Simulation summary

compound, system, theory, remark, activation barrier (from the adsorbed state) [eV], transition-state energy (relative to the separated reactants) [eV]
amorphous SiO2 with 4.1 OH per nm², "reaction OH* + PhPO3H2 → C6H6O3P* + H2O (PhPO3H2 = phenylphosphonic acid), 1.45 nm² cell", ωB97M-V//r2SCAN+rVV10, r2SCAN+rVV10 missed its lab check on barriers; one patch of a glass that a learned potential made; the slab has a lower form, 0.90, -0.79